DFT results

crystal  case  method  remark  result
corundum (Al2O3)  pair made of C on the O site and Ge on the Al site, charge -1, C1 symmetry  HSE06 at r2SCAN's lattice  -  d(C–Ge) at the defect 1.772 Å
Ge  interstitial C atom, at the measured lattice, charge 0, Cs symmetry  HSE06 hybrid DFT  the ground state's spin is unsure  shortest defect bond length d_C-Ge from a single-k-point calculation in the 64-site supercell 1.831 Å